First-principles data

Task: estimate the PBE+D3 result for ordered Cd₀.₅Hg₀.₅Br₂ (space group No. 115).
Answer: atomic volume 33.7 Å^3/atom

Task: estimate the DFT-r2SCAN result for antifluorite Mg2Sn (space group Fm-3m).
Answer: longitudinal sound speed in the polycrystalline material 5.108 km/s, vt (polycrystal) 3.139 km/s and Debye temperature ΘD from the average sound velocity 348.9 K
As measured, Mg2Sn (Fm-3m) has a Debye temperature of 240 K (300 K).

Task: estimate the revPBE result for A15 PtV₃ (space group No. 223) ((110) in-plane biaxial strain of +3%).
Answer: density of states N(E) averaged over approximately EF ± 0.2 eV 1.411 states/eV per atom

Q: What does DFT (LDA) give for Mg₃S₂Te (space group No. 156)?
A: The electron effective mass is 0.23 m₀.

Task: estimate the WC result for CdSrF₄ (space group No. 123) (remark: without LO-TO splitting).
Answer: ω_max(Γ) 382 1/cm

Task: estimate the PET-OMat-S (machine-learned potential) result for PtPdSi2 (space group Pmn21).
Answer: atomic volume 15.2 Å^3/atom

Q: What does DFT-PBEsol give for B19 PtTi?
A: The density of states N(E) averaged over approximately EF ± 0.2 eV is 1.020 states/eV per atom and the average band velocity magnitude at EF is 3.308 10⁵ m/s.

Q: What does DFT-PBE give for calcium carbodiimide (CaCN₂) (space group No. 166) (-1.2% uniaxial deformation along [11-20])?
A: The min. optical phonon freq. at Γ (imag. as negative) is 236.7 1/cm, the orientationally averaged electronic relative permittivity εr,∞ is 3.359 and the directionally averaged long-wavelength refractive index is 1.833.

Task: estimate the DFT-PBEsol result for a two-dimensional crystal of SnTiSe₄.
Answer: mean nearest-neighbor separation 2.583 Å, height difference Δz between the highest and lowest atoms 3.147 Å, cell parameter a 3.579 Å, length of lattice vector b 6.539 Å and average nearest-neighbor distance at the 6-coordinate Ti site 2.562 Å

Q: What does SCAN give for HfTa3Si4 (space group Pmma)?
A: The density of states N(E) averaged over approximately EF ± 0.4 eV is 0.368 states/eV per atom.

Task: estimate the rSCAN result for PrLaCF (space group No. 160).
Answer: theoretical Eg 0.00 eV

Q: What does DFT-r2SCAN give for ordered Ga₀.₂₅Al₀.₇₅S (space group No. 121)?
A: The atomic volume is 21.2 Å^3/atom.

Task: estimate the PBE+D3 result for ordered GaSe₀.₅S₀.₅ (space group No. 187).
Answer: modulus of rigidity (Hill average) 23.14 GPa, isotropic Young's modulus in the Voigt–Reuss–Hill (VRH) scheme 57.25 GPa, second-order elastic constant C11 99.53 GPa, second-order elastic constant C12 25.63 GPa and second-order elastic constant C13 9.98 GPa

Q: What does DFT-r2SCAN give for Cd4ZnSe5 (space group I-4m2) (+0.8% uniaxial strain along [001])?
A: The atomic volume is 27.6 Å^3/atom.

Q: What does PET-OMat-S (machine-learned potential) give for GaSbSeTe₂ (space group No. 44) (+1% uniaxial deformation along [001])?
A: The atomic volume is 28.2 Å^3/atom.

Q: What does PBE+U give for VKF₄ (space group No. 59)?
A: The magnetization M is 0.00 μB/atom.